Calculated properties

Ba5Sr2Ca5 intermetallic (No. 12), K-on-Sr substitution, substituted fraction x = 1/6 by EV93 => electronic density of states near the Fermi level (within about 0.4 eV) 1.485 states/eV per atom
SnGeSb4Te8 (No. 12), isolated sheet, layer count 2 by r²SCAN => conduction-band effective mass 0.09 m_0
Zr3Ni intermetallic (No. 63), (100) surface, 8.0 Å thick by DFT-LDA => electronic density of states near the Fermi level (within about 0.2 eV) 1.190 states/eV per atom
MgCd2Se3 (magnesium cadmium selenide) (No. 164), (10-10) surface, 10.3 Å thick by N12-SX (remark: doubtful: it includes the strain energy of another functional's geometry) => specific surface energy 0.6 J m⁻²
Si (Ia-3), (110) surface, 9.3 Å film, hydrogen-capped by r²SCAN => ionization potential (IP) 4.6 eV
InZnGeAs3 (No. 8) by r²SCAN+D3(BJ)-ATM => V/N 24 Å³/atom
LiBaBiI5Cl (P1) by DD-r²SCANH => calculated electronic band gap 3.9 eV
Al3InGa6P10 (aluminum indium gallium phosphide) (No. 1) by DFT-LDA (remark: doubtful: it includes the strain energy of another functional's geometry) => energy of mixing ΔE_mix (reference states: In2Ga3P5 and Al2Ga3P5, both in space group Imm2) -0.312 meV atom⁻¹
HfPtPd2 intermetallic (No. 123) by optPBE-vdW (remark: doubtful: the average over energy may be far from the value at the Fermi level itself, and can even change the other way) => electronic density of states near the Fermi level (within about 0.4 eV) 0.414 states/eV per atom
Ba2Ag intermetallic (No. 139) by HSEsol+SOC => calculated electronic band gap 0.0 eV
La2FeGe4 (lanthanum iron germanide) (No. 38) by r²SCAN (remark: doubtful) => G_H 46.36 GPa, Hill Young's modulus E_H 114.7 GPa, Voigt-Reuss-Hill Poisson ratio ν_VRH 0.237, aggregate compressional wave velocity V_P 4.516 km s⁻¹, v_t (polycrystal) 2.650 km s⁻¹, Θ_D (elastic) 310.1 K
BaIrO3 (C2/c) by SOGGA (remark: doubtful: it includes the strain energy of another functional's geometry) => formation energy -1.6 eV/atom